Simulation summary

An In atom (bonded to 5 O at 2.04 to 2.21 Å) in low-density a-InGaZnO4 (ρ = 5.53 g/cm³) (defect-free, quenched sample 8) was studied in DFT-r2SCAN (remark: such values missed their lab check, which had only other elements; a learned potential made the glass; the sign means little, as η is near 1), where its QCC C_Q for In-115 equals -227 MHz and its quadrupolar asymmetry parameter η_Q equals 0.92.